{"formula": "homogeneous gas reaction in which TiH2Br2 and SiH4 swap ligands to yield TiH3Br and SiH3Br", "xc": "ωB97M-V//ωB97X-D3(BJ)", "remark": "not checked against measurements", "ΔH of reaction at 298 K [kJ/mol]": 116.7, "Gibbs free energy of reaction at 100 °C and 1 bar [kJ/mol]": 112.4, "Gibbs free energy of reaction at 200 °C and 1 bar [kJ/mol]": 110.9, "Gibbs free energy of reaction at 300 °C and 1 bar [kJ/mol]": 109.2, "Gibbs free energy of reaction at 400 °C and 1 bar [kJ/mol]": 107.4}
{"formula": "the gas-phase abstraction Ru(EtCp)(dmpd) + F → Ru(cyclo[C(CH2CH2)CHCHCHCH])(dmpd) + HF", "case": "dmpd: 2,4-dimethylpentadienyl", "xc": "r2SCAN-D4//ωB97X-D3(BJ)", "remark": "the same calculation in ωB97M-V missed its lab check on transition metals' reaction enthalpies", "ΔH of reaction at 298 K [kJ/mol]": -101.3}
{"formula": "gas-phase reaction between MoOCl4 and GeH2 yielding the insertion product MoO(GeH2Cl)Cl3", "xc": "r2SCAN-D4//ωB97X-D3(BJ)", "remark": "the same calculation in ωB97M-V missed its lab check on transition metals' reaction enthalpies", "ΔH of reaction at 298 K [kJ/mol]": -209.8}
{"formula": "gas-phase protolysis Pt(CH3)3Cp + HCOOH → Pt(HCOO)(CH3)3 + CpH", "xc": "PW6B95-D3(BJ)//ωB97X-D3(BJ)", "remark": "the same calculation in ωB97M-V missed its lab check on transition metals' reaction enthalpies", "ΔH of reaction at 298 K [kJ/mol]": 50.1}
{"formula": "gas-phase protolysis Ru(MeCp)2 + N2H4 → Ru(NH2NH)(MeCp) + MeCpH", "case": "MeCpH: 1-methylcyclopentadiene", "xc": "PW6B95-D3(BJ)//ωB97X-D3(BJ)", "remark": "the same calculation in ωB97M-V missed its lab check on transition metals' reaction enthalpies", "ΔH of reaction at 298 K [kJ/mol]": 235.2}
{"formula": "gas-phase reaction SiHClI2 + HI → SiHI3 + HCl", "xc": "PW6B95-D3(BJ)//ωB97X-D3(BJ)", "ΔH of reaction at 298 K [kJ/mol]": 11.3}
{"formula": "gas-phase reaction Ta(NH2)Cl4 + NH3 → Ta(NH2)2Cl3 + HCl", "xc": "PW6B95-D3(BJ)//ωB97X-D3(BJ)", "remark": "the same calculation in ωB97M-V missed its lab check on transition metals' reaction enthalpies", "ΔH of reaction at 298 K [kJ/mol]": 48.1}
{"formula": "the gas-phase protolysis WH(CH3O)Cp2 + CH3OH → W(CH3O)2Cp2 + H2", "xc": "PW6B95-D3(BJ)//ωB97X-D3(BJ)", "remark": "the same calculation in ωB97M-V missed its lab check on transition metals' reaction enthalpies", "ΔH of reaction at 298 K [kJ/mol]": -1.0}